First-principles data

| Formula | Case | Functional | Remark | Result |
|---|---|---|---|---|
| single Zr adatom at a close-packed step on the V(110) surface | - | transition-state theory on PBEsol | the same calculation in r2SCAN+rVV10 missed its lab check on barriers; the prefactor is assumed, and may be tenfold off | per-path rate constant for interlayer exchange down the step at 25 °C 2.4e+06 s⁻¹; per-path rate constant for interlayer exchange down the step at 100 °C 3.7e+07 s⁻¹; per-path rate constant for interlayer exchange down the step at 250 °C 8.5e+08 s⁻¹; per-path rate constant for interlayer exchange down the step at 400 °C 4.8e+09 s⁻¹ |
| α-cristobalite SiO2(101) with 4.9 single silanols per nm² | etch step (*O)SiF3 + HF(g) + NH3(g) → *OH + NH3(g) + SiF4(g) (HF breaking the last Si-O back bond, with NH3 as the proton's relay; once the site has reacted with 2 HF), 1.63 nm² cell | ωB97M-V//r2SCAN+rVV10 | not checked against measurements; a proton is already shared or passed in the adsorbed state | total binding energy of the two co-adsorbed molecules before reaction (negative if bound) -1.70 eV |
| interstitial oxygen close to the interface of o-Hf0.5Zr0.5O2(100) with amorphous SiO2 | on the amorphous SiO2 side of interface 1 at 1.3 Å, 1 O + 1 Si neighbours in the 0 state and 1 Hf + 1 Si in the -2 state | HSE06 | one site in one model; a metastable level; this method missed its lab check | thermodynamic transition level ε(-1/-2) relative to the valence band maximum of amorphous SiO2 2.08 eV; Ec − E(-1/-2), amorphous SiO2 5.39 eV |
| bare, unpassivated (101) surface of the anatase polymorph of TiO2 | C atom (bonded to 2 O and C) of intact adsorbed EtCOOH, adsorbate coverage of 0.86 per nm² | HSE06 ΔSCF on r2SCAN+rVV10 geometries | not checked against measurements; less sure, as electrons probably drifted into a level that the hole pulls down | core-level C 1s binding-energy shift relative to C bonded to 2 O and C in gaseous EtCOOH -0.09 eV |
| amorphous oxide of In and Ga in the atomic ratio 1:2 | In atom (bonded to 5 O; 3.12 Å from the defect) at an O vacancy holding one H (charge +1; as H on metal; the missing O was bonded to 2 In and 1 Ga; nearest metals Ga at 1.9 Å, In at 2.7 Å, Ga at 3.0 Å, Ga at 3.2 Å and In at 3.2 Å) | LAK on r2SCAN geometries | such values missed their lab check, which had only other elements; a learned potential made the glass | ¹¹⁵In quadrupolar coupling constant C_Q 195 MHz |
| monoclinic (P21/c) HfO2 with La on 6.25% of the cation sites and compensating vacancies on 1.56% of the O sites | clamped to the polar phase's (001) plane at -1% biaxial strain, in its own lowest orientation, one quasi-random Hf30La2O63 cell | HSE06 on r2SCAN+rVV10 geometries | not checked against measurements | relative energy with respect to the ferroelectric Pca2_1 film -27.4 meV per formula unit |
| CHCCHCHCCH2C(ads) → CHCCHCHC(ads) + CH2C(ads) on Ir(100) | - | harmonic transition-state theory on RPBE//rev-vdW-DF2 | - | base-10 logarithm of the forward reaction rate constant in s⁻¹ at 200 °C 2.9; base-10 logarithm of the forward reaction rate constant in s⁻¹ at 300 °C 4.8; base-10 logarithm of the forward reaction rate constant in s⁻¹ at 400 °C 6.2; log10 of the reverse rate coefficient in s⁻¹ per surface site at 300 °C, for unit coverages of the reacting species 4.4 |
| H* on Rh(211) in the presence of 1.7 adsorbed MeCp per nm² | surface cell area 1.78 nm² | r2SCAN+rVV10//rev-vdW-DF2 | the same calculation in rev-vdW-DF2 missed its lab check on clean surfaces; the layer has a lower arrangement that the search missed; the slab's lower magnetic state isn't used | energy of formation from H2(g) -0.72 eV |